Crystal & Symmetry & System & experiment & Theory & Remark & Result \\
\hline
Co3 Fe1 & Pmm2 & - & - & DFT-PBE & - & volume 11.1 Å³/atom \\
In5 N6 Y1 & P2/m & at the lattice parameters of YSc5N6 & - & DFT-PBE & - & theoretical smallest direct gap 0.582 eV \\
NaOH & R3m & - & - & PBE0@PBE & - & theoretical band gap 5.97 eV \\
SiGe & Pmma & - & - & DFT-HSE06 & - & theoretical smallest direct gap 1.157 eV \\
CsCl-type MgPd & Pm-3m & - & a = 3.12 Å (B2) & DFT-r2SCAN & - & lattice constant a 3.155 Å; density 6.915 g/cm³; mean distance to the nearest neighbour 2.732 Å; shortest distance from Pd to its first shell of neighbours 2.732 Å; longest distance from Pd to its first shell of neighbours 2.732 Å \\
C1 Nb1 Si1 Ta1 & P4/mmm & - & - & MS2 & - & density of states within about 0.2 eV of the Fermi level 0.503 states/eV per atom; mean Fermi velocity 6.110 10⁵ m/s \\
Al1 In2 N6 Sc3 & P31m & at the lattice parameters of Ga3AlIn2N6 & - & DFT-PBEsol & - & mean distance to the nearest neighbour 1.947 Å; mean distance from the Sc site to its 4 nearest neighbours 2.015 Å \\
Mg2 O3 Zn1 & I4/mmm & +0.75% equibiaxial strain in (001) & - & DFT-PBEsol & - & static dielectric constant 14.5 \\
HfMoSi4 & F222 & - & - & r2SCAN+rVV10 & doubtful: it includes the strain energy of another functional's geometry & formation energy -0.43 eV/atom \\
Bi2 In5 P3 & I-4m2 & - & - & DFT-PBEsol & - & shear modulus (Hill average) 20.78 GPa; Young's modulus (Hill average) 54.88 GPa; elastic constant C11 86.34 GPa; elastic constant C12 26.40 GPa; elastic constant C13 40.54 GPa; elastic constant C33 70.72 GPa \\
InNbS4 & P-6m2 & +3% uniaxial strain along [11-20], other dimensions held & - & PBE+D3(BJ) & - & density of states within about 0.2 eV of the Fermi level 1.079 states/eV per atom; energy relative to the unstrained cell 5.457 meV/atom; uniaxial stress, positive in tension 2.917 GPa \\
aluminium oxide & R3m & -2% equibiaxial strain in (0001) & - & DFT-PBE & - & mean electron effective mass 0.37 m_e \\